DFT results

yttrium sulfide in C2/m
functional: r2SCAN+rVV10
computed minimum direct energy gap: 2.29 eV
experimental value: Y2S3 (monoclinic, P21/m): band gap = 2.58 eV

Sc2FeRu3 in R-3m
functional: r2SCAN
ρ × λ (worst axis): 15.8 ×10⁻¹⁶ Ω m²
transport spin polarisation: -5 %

SrFeIO6 in P312
functional: r2SCAN
average iron spin moment with its induced spin polarisation included: 5 μ_B

Bi2MgRuO6 in P21/c
functional: r2SCAN
volume dependence of the magnetic moment, ∂ln m/∂ln V: 0.17
incompressibility K: 110 GPa

CrNb3S6 in P6322
functional: r2SCAN
volume dependence of the magnetic moment, ∂ln m/∂ln V: 0.92
incompressibility K: 87.1 GPa

LiNi4Cd in F-43m
functional: r2SCAN
Ni magnetic moment: 0.48 μ_B

K2Sc(CO3)(PO4) in P21/m
functional: r2SCAN shifted to the HSE06 gap
index of refraction for b-polarized light (589 nm): 1.52
principal refractive index at 589 nm (axis close to the bc-plane normal): 1.57
refractive index at 589 nm at 4° to the c axis: 1.60

Ru2ZnAl3 in P4/mmm
functional: r2SCAN
computed band-gap energy: 0.00 eV